* CdZn3S2Se2 (Pm), neutral Se vacancy (next to 4 Zn), relative to the pure elements, supercell of 32 atoms: r²SCAN defect formation energy 3.92 eV
* Rb2VCl5Br (I4mm), neutral Br vacancy, relative to the pure elements, supercell of 36 atoms: PET-OMat-S (machine-learned potential) defect formation energy 0.62 eV
* Ag7In6 (R-3m), neutral In vacancy (8-fold site), 26-atom supercell, Ag-rich conditions: r2SCAN+SOC (remark: doubtful: it includes the strain energy of another functional's geometry) defect formation energy 0.52 eV
* Rb3KCu2P2 (Pm), neutral Rb vacancy (site 2 of 3), 32-atom cell, from the pure elements: r²SCAN defect formation energy 1.01 eV
* Ta3V7Ge6 (P-62m), neutral V vacancy (8-fold site), 32-atom cell, from the pure elements: r²SCAN defect formation energy 1.88 eV
* ScIn2Al2N5 (Cm), neutral In vacancy (site 1 of 2), relative to the pure elements, supercell of 30 atoms: PBEsol defect formation energy 4.09 eV
* MgPt6Bi (P4/mmm), neutral Bi vacancy, 32-atom cell, from the pure elements: r²SCAN defect formation energy 1.40 eV
* TiCu2Al (P4mm), neutral Al vacancy (site 2 of 3), relative to the pure elements, supercell of 48 atoms: r²SCAN (remark: doubtful) defect formation energy 0.59 eV
* Zr2Nb2CN (P4mm), neutral C antisite on the N site, relative to the pure elements, supercell of 24 atoms: HSE06 (remark: doubtful: it includes the strain energy of another functional's geometry) defect formation energy 0.76 eV
* RbK2LaI6 (R3), neutral K vacancy (site 1 of 2), relative to the pure elements, supercell of 30 atoms: PET-OMat-S (machine-learned potential) defect formation energy 3.26 eV
* U2IrC2 (I4/mmm), neutral H interstitial, 25-atom cell, from the pure elements: OFR2 (remark: doubtful: it includes the strain energy of another functional's geometry) defect formation energy -0.18 eV
* ordered CdS0.4Se0.6 (Cm), neutral S vacancy (site 2 of 2), relative to the pure elements, supercell of 30 atoms: r2SCAN+rVV10 defect formation energy 3.16 eV
* Ta2Pd9Ni (P4/mmm), neutral Ni antisite on the Ta site, relative to the pure elements, supercell of 48 atoms: r2SCAN+rVV10 (remark: doubtful: it includes the strain energy of another functional's geometry) defect formation energy 1.77 eV
* Sn4Ge3Si9 (Pm), neutral Ge vacancy (next to 2 Ge, 1 Si and 1 Sn), 32-atom cell, from the pure elements: optB86b-vdW (remark: doubtful: it includes the strain energy of another functional's geometry) defect formation energy 1.17 eV
* Sr3Ag2Ga7 (C2/m), neutral Ga vacancy (7-fold site), relative to the pure elements, supercell of 36 atoms: HSE06 (remark: doubtful: it includes the strain energy of another functional's geometry) defect formation energy 1.09 eV
* SrPd4Si2 (P42/mnm), neutral Sr vacancy, relative to the pure elements, supercell of 28 atoms: HSE06 (remark: doubtful: it includes the strain energy of another functional's geometry) defect formation energy 2.68 eV